r2SCAN-D4//ωB97X-D3(BJ) predicts that the gas-phase ion-pair formation e⁻ + 1-C6H12 → CH2CHCH2CH2⁺ (rearranged) + C2H5⁻ + e⁻ (parent molecule: 1-hexene) (remark: not checked against measurements) has a thermodynamic threshold (T = 0 K) of 10.44 eV.
r2SCAN+rVV10 gives the reaction O-H* + O-Si(SiCl3)Cl2* → (O)2Si(SiCl3)Cl* + HCl (later ligand exchange; following O-H* + Si2Cl6 → O-Si(SiCl3)Cl2* + HCl; the grafted Si is bonded to one O of the surface; SiCl3 = trichlorosilyl) on amorphous SiO2 surface with an OH density of 4.1 nm⁻² (1.45 nm² cell) (remark: one patch of a glass that a learned potential made) a net charge of the reacting O atom from Bader analysis of the transition state of -1.54 e, a net charge of the reacting H atom from Bader analysis of the transition state of 0.63 e, a net charge of the reacting Si atom from Bader analysis of the transition state of 2.28 e and a net charge of the reacting Cl atom from Bader analysis of the transition state of -0.69 e.
B2GP-PLYP-D3(BJ)//ωB97X-D3(BJ) predicts that the dissociation of an isolated WClBr3 molecule into WClBr2 and Br⁻ upon capture of a free electron (remark: not checked against measurements) has a thermodynamic threshold (T = 0 K) of 0.20 eV.
HSE06 on r2SCAN geometries predicts that an In atom (bonded to 5 O at 2.07 to 2.28 Å) (the higher in coupling of 2 such) in a-InGaZnO (In:Ga:Zn = 10:1:1) (defect-free, quenched sample 1) (remark: such values missed their lab check, which had only other elements; a learned potential made the glass) has a ¹¹⁵In NQCC (C_Q) of 240 MHz.
r2SCAN+rVV10//rev-vdW-DF2 predicts that the reaction cyclo[CH2CH2CH2CH2CH]* → cyclo[CH2CH2CH2CHCH]* + H* on Si-terminated C49-TiSi2(021) (axes a < c < b) (remark: the same calculation in rev-vdW-DF2 missed its lab check; the barrier may be too low, as DFT didn't follow the whole path) has a forward activation barrier from the adsorbed reactant of 1.56 eV.
RPBE//rev-vdW-DF2 predicts that the reaction CH3NH2* → CH3* + NH2* on Al/Ir-terminated IrAl(110) has a forward activation barrier from the adsorbed reactant of 2.15 eV and an energy of the activated complex relative to the reactant in the gas phase of 1.64 eV.
ωB97X-D3(BJ) predicts that gaseous WF3Cl⁻ (doublet, anion of: chlorotrifluorotungsten) has a maximum Hirshfeld spin population ρs(F) of 0.07 and a spin population (Hirshfeld) of the chlorine atom of 0.08.
r²SCAN predicts that a Zn atom (with a share of the trapped electrons; neighbours O at 1.96, 2.00 and 2.18 Å; nearest metal Zn at 2.55 Å; 4.4 Å from the defect) at an O vacancy holding one H (charge -1; as H on metal; the missing O was bonded to 1 In, 2 Ga and 1 Zn; nearest metals Ga at 1.8 Å, Ga at 2.1 Å, In at 2.3 Å, Zn at 2.4 Å and In at 3.7 Å) in amorphous InGaZnO4 (remark: not checked against measurements; a learned potential made the glass; metals trap two of the electrons, and in HSE06 such forms are almost never as stable as charge +1; without the cell's charged background, about 0.2 eV higher per unit of positive charge; with the core hole its sign may differ) has an initial-state zinc 1s core-electron binding energy minus its mean value in the film without defects of 0.66 eV and an initial-state Zn 1s core-level shift (CLS) from the same atom's binding energy in the pristine structure of 0.30 eV.
B2GP-PLYP-D3(BJ)//ωB97X-D3(BJ) gives the gas-phase dissociative electron attachment e⁻ + MoCpH(CO)3 → MoCp(CO)3⁻ + H (remark: not checked against measurements) a thermodynamic threshold (T = 0 K) of 0.10 eV.
r2SCAN+rVV10 gives Al+Ta co-substituted Hf0.5Zr0.5O2 with the tetragonal P42/nmc structure (cation-site fractions: 3.12% Al, 3.12% Ta) (stress-free, one quasi-random Hf15Zr15AlTaO64 cell) an average QTAIM atomic charge of Al of 2.59 e, an average QTAIM atomic charge of Hf of 2.74 e, an average QTAIM atomic charge of Zr of 2.70 e, an average QTAIM atomic charge of Ta of 3.04 e and an average QTAIM atomic charge of O of -1.36 e.
HSE06 ΔSCF on r2SCAN+rVV10 geometries gives a Cl atom (bonded to Nb; Cl-Nb 2.26 Å) of intact adsorbed NbCl5 on hydrogen-passivated Si(100)-2×1 surface with a single H on every dimer atom (coverage 0.85 per nm²) (remark: not checked against measurements; less sure, as electrons probably drifted into a level that the hole pulls down) a Cl 2p3/2 core-level binding energy shift ΔEB referenced to Cl in the 2.27 Å Cl–Nb bond of the free NbCl5 molecule of -1.69 eV.
RPBE//rev-vdW-DF2 gives SiHCl* → SiCl* + H* on Rh(211) (remark: not checked against measurements) a reaction energy with each species adsorbed separately of -1.25 eV.
transition-state theory on ωB97M-V//PBE0-D3(BJ) predicts that the gas-phase reaction B(NEt2)3 → B(NHEt)(NEt2)2 + C2H4 (remark: not checked against measurements) has a log10 of the first-order rate coefficient at the high-pressure limit, in s⁻¹, at 200 °C of -19.0, a log10 of the first-order rate coefficient at the high-pressure limit, in s⁻¹, at 300 °C of -13.2 and a log10 of the first-order rate coefficient at the high-pressure limit, in s⁻¹, at 400 °C of -9.2.
harmonic transition-state theory on rev-vdW-DF2 predicts that the surface reaction CH3N(CH)CCH2_ads → CH3N(CH)CCH_ads + H_ads on CoAl(110), Al/Co termination (remark: this method missed its lab check on barriers) has a log10 of the forward rate constant in s⁻¹ at 200 °C of 10.9, a log10 of the forward rate constant in s⁻¹ at 300 °C of 11.3, a log10 of the forward rate constant in s⁻¹ at 400 °C of 11.6 and a log10 of the reverse rate coefficient in s⁻¹ per surface site at 300 °C, for unit coverages of the reacting species of 4.2.
r2SCAN ΔSCF on HSE06 geometries predicts that a Si atom (bonded to 3 O at 1.61 to 1.63 Å and 1 N at 1.71 Å; 5.3 Å into the amorphous Si4O5N2 from the interface) in a stack of Si4O5N2-covered Si(001) (remark: atoms' shifts narrowly missed their lab check; one small model of the interface; the frozen core made Si's shifts 12% too large in test molecules; includes this model's interface dipole) has a Si 2p binding energy shift relative to the average inside the Si layer of 3.66 eV.
ωB97M-V//ωB97X-D3(BJ) gives the gas-phase abstraction Ir(MeCp)(chd) + NH2 → Ir(cyclo[C(CH2)CHCHCHCH])(chd) + NH3 (chd: 1,3-cyclohexadiene) (remark: this method missed its lab check on transition metals' reaction enthalpies) an enthalpy of reaction at 298 K of -57.9 kJ/mol, a reaction Gibbs energy ΔrG at 100 °C and 1 bar of -57.5 kJ/mol, a reaction Gibbs energy ΔrG at 200 °C and 1 bar of -57.5 kJ/mol, a reaction Gibbs energy ΔrG at 300 °C and 1 bar of -57.6 kJ/mol and a reaction Gibbs energy ΔrG at 400 °C and 1 bar of -57.7 kJ/mol.